Computed values

Within r²SCAN, ZnCuBa₂ [R3m] (P = 4.5 GPa) is found to have a unit cell dimension a of 4.479 Å, a c-axis lattice parameter of 19.16 Å, a mass per unit volume of 6.038 g/cm^3, a mean NN distance of 2.898 Å, a minimum distance from Zn to its nearest neighbors of 2.586 Å and a distance from Zn to its farthest first-shell neighbor of 2.586 Å.
GeSbSe₃ [R3̄] was studied in r²SCAN+D3(BJ), where its unit cell dimension a equals 6.771 Å, its c-axis lattice parameter equals 20.25 Å, its mass per unit volume equals 5.344 g/cm^3, its mean NN distance equals 2.477 Å, its minimum distance from Ge to its nearest neighbors equals 2.371 Å and its distance from Ge to its farthest first-shell neighbor equals 2.376 Å.
Within r²SCAN, VRhSb [F-43m] (at 2.5 GPa) is found to have a unit cell dimension a of 6.014 Å, a mass per unit volume of 8.415 g/cm^3 and a mean NN distance of 2.604 Å.
GaB₂N₂P [I4̄m2] (P = 6 GPa) was studied in r²SCAN, where its unit cell dimension a equals 2.962 Å, its c-axis lattice parameter equals 12.84 Å, its mass per unit volume equals 4.431 g/cm^3, its mean NN distance equals 1.765 Å, its minimum distance from N to its nearest neighbors equals 1.698 Å and its distance from N to its farthest first-shell neighbor equals 1.908 Å.
Within r²SCAN, CdZnHg2STe3 [Amm2] is found to have a unit cell dimension a of 4.442 Å, a cell length b of 8.896 Å, a c-axis lattice parameter of 12.58 Å, a mass per unit volume of 6.639 g/cm^3, a mean NN distance of 2.614 Å and a minimum distance from Te to its nearest neighbors of 2.616 Å.
Hf₂ZrCaO₇ [C2] (-1% (001) biaxial strain) was studied in HSE06, where its unit cell dimension a equals 6.748 Å, its cell length b equals 9.176 Å, its c-axis lattice parameter equals 5.510 Å, its mass per unit volume equals 5.920 g/cm^3, its mean NN distance equals 1.996 Å and its minimum distance from O to its nearest neighbors equals 1.937 Å.
CuBa₂O₃ [Immm] was studied in r²SCAN, where its unit cell dimension a equals 3.801 Å, its cell length b equals 4.117 Å, its c-axis lattice parameter equals 13.05 Å, its mass per unit volume equals 6.281 g/cm^3 and its mean NN distance equals 2.195 Å.
When Cu (Fm-3m) is measured, a = 3.61 Å (cubic) and the density is 8.92 g/cm³ (annealed). Cu [Fm3̄m] was studied in r²SCAN, where its unit cell dimension a equals 3.577 Å, its mass per unit volume equals 9.219 g/cm^3, its mean NN distance equals 2.530 Å, its minimum distance from Cu to its nearest neighbors equals 2.530 Å and its distance from Cu to its farthest first-shell neighbor equals 2.530 Å.
When Ga2CrS4 (spinel, Fd-3m) is measured, the density is 4.31 g/cm³ (X-ray density). Within r²SCAN+rVV10, Ga₂CrS₄ [P3̄m1] is found to have a unit cell dimension a of 3.667 Å, a c-axis lattice parameter of 12.15 Å, a mass per unit volume of 3.753 g/cm^3 and a mean NN distance of 2.296 Å.
Cu₂PbSrAs₂ [P3̄m1] was studied in r²SCAN, where its unit cell dimension a equals 4.194 Å, its c-axis lattice parameter equals 8.611 Å, its mass per unit volume equals 7.237 g/cm^3 and its mean NN distance equals 2.679 Å.
Within r²SCAN, Cd₄BeSe₅ [I4̄] (P = 2 GPa) is found to have a unit cell dimension a of 9.234 Å, a c-axis lattice parameter of 5.894 Å, a mass per unit volume of 5.640 g/cm^3, a mean NN distance of 2.424 Å and an average distance from the Se site to the atoms in its nearest-neighbour shell of 2.424 Å.
Within r²SCAN, Al₃Ru₂ [I4/mmm] is found to have a unit cell dimension a of 3.077 Å, a c-axis lattice parameter of 14.28 Å, a mass per unit volume of 6.954 g/cm^3 and a mean NN distance of 2.540 Å.
Si₆CSn₂Ge₃ [C2] (-1.6% (001) biaxial strain) was studied in r²SCAN, where its unit cell dimension a equals 11.95 Å, its cell length b equals 5.409 Å, its c-axis lattice parameter equals 7.836 Å, its mass per unit volume equals 4.358 g/cm^3, its mean NN distance equals 2.212 Å and its minimum distance from Ge to its nearest neighbors equals 2.335 Å.
Experimentally, HfS (P-6m2) has a = 3.375, c = 3.435 Å (hexagonal). Within r²SCAN, WC-type HfS [P6̄m2] is found to have a unit cell dimension a of 3.393 Å, a c-axis lattice parameter of 3.434 Å, a mass per unit volume of 10.21 g/cm^3, a mean NN distance of 2.605 Å and a d_min(Hf–any atom) of 2.605 Å.
MgTiRhAl [F-43m] was studied in r²SCAN, where its unit cell dimension a equals 6.226 Å, its mass per unit volume equals 5.561 g/cm^3 and its mean NN distance equals 2.696 Å.
Sr₂N₂Cl [C2/c] was studied in r²SCAN, where its unit cell dimension a equals 14.65 Å, its cell length b equals 4.105 Å, its c-axis lattice parameter equals 6.782 Å, its mass per unit volume equals 3.979 g/cm^3, its mean NN distance equals 2.086 Å and its cell angle beta (conventional cell) equals 102.4 °.
Sn₂Mo [I4/mcm] was studied in r²SCAN, where its unit cell dimension a equals 6.787 Å, its c-axis lattice parameter equals 5.412 Å, its mass per unit volume equals 8.882 g/cm^3, its mean NN distance equals 2.838 Å and its mean Sn–neighbor distance (15 nearest neighbors) equals 3.289 Å.
CuCdAlS3 [Cm] (+2% biaxial strain in the (001) plane) was studied in HSE06, where its unit cell dimension a equals 13.13 Å, its cell length b equals 3.927 Å, its c-axis lattice parameter equals 5.443 Å, its mass per unit volume equals 3.921 g/cm^3, its mean NN distance equals 2.315 Å and its minimum distance from Cd to its nearest neighbors equals 2.522 Å.
ZnAgY₄ [P4/mmm] was studied in r²SCAN, where its unit cell dimension a equals 3.578 Å, its c-axis lattice parameter equals 12.67 Å, its mass per unit volume equals 5.417 g/cm^3 and its mean NN distance equals 3.095 Å.
As measured, ZnS (P63mc) has a = 3.814, c = 12.46 Å (4H). As measured, ZnS (α, wurtzite, P63mc) has a density of 4.08 g/cm³. 4H-ZnS was studied in HSE06, where its unit cell dimension a equals 3.836 Å, its c-axis lattice parameter equals 12.55 Å, its mass per unit volume equals 4.048 g/cm^3, its mean NN distance equals 2.350 Å, its minimum distance from Zn to its nearest neighbors equals 2.349 Å and its distance from Zn to its farthest first-shell neighbor equals 2.354 Å.
Within r²SCAN, AgPd₂W [P4/mmm] (+0.75% (001) biaxial strain) is found to have a unit cell dimension a of 2.818 Å, a c-axis lattice parameter of 7.883 Å, a mass per unit volume of 13.38 g/cm^3, a mean NN distance of 2.751 Å, a minimum distance from Ag to its nearest neighbors of 2.818 Å and a distance from Ag to its farthest first-shell neighbor of 2.879 Å.
Within r²SCAN, WMgSrBaO₆ [F4̄3m] (P = 7.5 GPa) is found to have a unit cell dimension a of 7.897 Å, a mass per unit volume of 7.137 g/cm^3, a mean NN distance of 2.103 Å, a minimum distance from Mg to its nearest neighbors of 2.032 Å, a distance from Mg to its farthest first-shell neighbor of 2.032 Å and a change in cell volume of -4.624 %.
Sc₂O₂S [P3̄m1] was studied in r²SCAN, where its unit cell dimension a equals 3.541 Å, its c-axis lattice parameter equals 6.268 Å, its mass per unit volume equals 3.757 g/cm^3, its mean NN distance equals 2.233 Å, its minimum distance from Sc to its nearest neighbors equals 2.112 Å and its distance from Sc to its farthest first-shell neighbor equals 2.154 Å.
Within r²SCAN+D3(BJ), ZrHf₂S₄Te₂ [P3m1] is found to have a unit cell dimension a of 3.737 Å, a c-axis lattice parameter of 18.67 Å, a mass per unit volume of 6.116 g/cm^3, a mean NN distance of 2.623 Å, a minimum distance from S to its nearest neighbors of 2.525 Å and a distance from S to its farthest first-shell neighbor of 2.567 Å.